compound  system  theory  remark  log10 of net reaction events per site per second at 150 °C, disregarding competing reactions  log10 of net reaction events per site per second at 250 °C, disregarding competing reactions  log10 of net reaction events per site per second at 350 °C, disregarding competing reactions
amorphous HfO2 surface with an OH density of 6.7 nm⁻²  reaction O-H* + HfCpCl3 → O-Hf(C5H5)Cl2* + HCl (HfCpCl3 = trichloro(cyclopentadienyl)hafnium) at a full inhibitor layer of acetic acid (bound by AcOH + OH* → C2H3O2* + H2O; 6.7 per nm²), less one molecule per cell,, 1.19 nm² cell, gas at 10 Pa  transition-state theory on r2SCAN+rVV10  not checked against measurements; a surface atom is drawn up, over an unknown barrier; from a constrained structure, not a true saddle; one patch of a glass that a learned potential made; with estimated vibrations  -16.6  -13.9  -12.1